Simulation summary

PBEsol gives the band of the O-H stretch of weakly hydrogen-bonded OH bonded to Si (one mode per cell) at the reacting site before the step O-H* + SiMe3(NMe2) → O-SiMe3* + HNMe2 on α-quartz SiO2(10-10) slab with vicinal silanols at 7.6 per nm² (computational cell 1.3 nm² in area) a mean internuclear distance r of the bonds taking part in the stretch of 0.989 Å.
r2SCAN+rVV10 predicts that the band of the C-C stretch of CH bonded to two C and Hf (mixed with the rock of CH3 bonded to N; the lower in wavenumber of 2 such; one mode per cell) at the reacting site after the step HfCp(NMe2)3 → Hf(C5H5)(NMe2)2* + NMe2* on clean silicon (100) surface with p(2×2) dimer buckling (computational cell 1.2 nm² in area) (remark: the product may have lower forms) has a mean internuclear distance r of the bonds taking part in the stretch of 1.417 Å, a bond-parallel Cartesian force constant k_∥ between the two bonded atoms of 28.8 eV/Å² and a portion of the band attributable to the stated motion of 49 %.
r2SCAN+rVV10 predicts that the band of the Al-O stretch of OH bonded to Al and Hf (one mode per cell) at the reacting site after the step O-H* + Hf(NMe2)4 → O-Hf(NMe2)3* + HNMe2 on AlN(10-10) with all Al on-top sites singly occupied by OH and all N on-top sites by H (computational cell 0.9 nm² in area) (remark: the product may have lower forms) has a mean internuclear distance r of the bonds taking part in the stretch of 1.756 Å.
PBEsol predicts that the band of the Si-H stretch of SiH bonded to three Rh (one mode per cell) at the reacting site after the step SiH2Cl* → SiH2* + Cl* (earlier: SiH2Cl2 dissociates at its bond to Cl) on pristine Rh(111) (computational cell 1.0 nm² in area) (remark: the product may have lower forms) has a mean internuclear distance r of the bonds taking part in the stretch of 1.506 Å.
PBEsol predicts that the band of the less bonded S-H stretch of hydrogen-bonded SH2 bonded to Zn (2 modes per cell) at the reacting site before the step S-H* + MoO2Cl2 → S-MoO2Cl* + HCl on ZB ZnS(110) at a coverage of 1 H2S per top-layer Zn (2/3 as H2S*, 1/3 as SH* + H*) (computational cell 1.2 nm² in area) has a mean internuclear distance r of the bonds taking part in the stretch of 1.393 Å.
PBEsol gives the band of the symmetric Mo-O stretch of O bonded to Mo and two Sn (one mode per cell) at the reacting site after the step MoO2Cl2 → MoO2Cl* + Cl* on adsorbate-free rutile SnO2(110) (computational cell 1.3 nm² in area) (remark: the product may have lower forms) a mean internuclear distance r of the bonds taking part in the stretch of 1.939 Å.
rev-vdW-DF2 predicts that the band of the antisymmetric Hf-O stretch of O bonded to two Al and Hf (mixed with the bend of OH bonded to two Al; skeletal bend at Al bonded to six O; the lower in wavenumber of 2 such; one mode per cell) at the reacting site after the step O-H* + (O)2HfCl2* → (O)3HfCl* + HCl (earlier: HfCl4 binds at O-H and loses Cl as HCl, then the grafted group loses Cl as HCl to another O-H) on hydroxyl-terminated α-Al2O3(0001) (15.3 μ-OH/nm²) (computational cell 1.4 nm² in area) (remark: the product may have lower forms) has a mean internuclear distance r of the bonds taking part in the stretch of 1.929 Å.
PBEsol predicts that the band of the symmetric N-H stretch of weakly hydrogen-bonded NH2 bonded to two Hf (one mode per cell) at the reacting site after the step N-H* + MoO2Cl2 → N-MoO2Cl* + HCl on aminated monoclinic HfO2(001), with 3.8 bridging NH2 and 3.8 bridging OH per nm² (1.1 nm² cell) (remark: the product may have lower forms) has a mean internuclear distance r of the bonds taking part in the stretch of 1.028 Å.
rev-vdW-DF2 gives the band of the C-H stretch of CH bonded to two C and Mo (the higher in wavenumber of 2 such; 2 modes per cell) at the reacting site after the step aniline → NHPh* + H* (aniline dissociates at a bond to H) on bare Mo(110) (1.1 nm² cell) (remark: the product may have lower forms) a mean internuclear distance r of the bonds taking part in the stretch of 1.094 Å.
r2SCAN+rVV10 predicts that the band of the O-H stretch of OH bonded to Ga (one mode per cell) at the reacting site after the step O-AlCl2* + H2O → O-AlCl(OH)* + HCl (earlier: AlCl3 monomer binds at O-H and loses Cl as HCl) on amorphous InGaZnO4 with 6.9 OH per nm² (1.2 nm² cell) (remark: one small patch, and a learned potential made the glass; the product may have lower forms) has a mean internuclear distance r of the bonds taking part in the stretch of 0.962 Å.
rev-vdW-DF2 predicts that the band of the Mo-N stretch of N bonded to Mo and Si (mixed with the twist of NH2 bonded to two Si; Si-N stretch of N bonded to Mo and Si; one mode per cell) at the reacting site after the step N-H* + MoCl5 → N-MoCl4* + HCl on β-Si3N4(0001) with 6.0 NH2 and 6.0 NH per nm² (1.5 nm² cell) (remark: other bonds also changed, which the equation doesn't show; the product may have lower forms) has a mean internuclear distance r of the bonds taking part in the stretch of 1.737 Å.
rev-vdW-DF2 gives the band of the antisymmetric C-H stretch of CH3 bonded to three Ru (2 modes per cell) at the reacting site before the step Me* → CH2* + H* (earlier: Me is adsorbed alone) on pristine Ru(0001) (computational cell 1.0 nm² in area) a mean internuclear distance r of the bonds taking part in the stretch of 1.126 Å.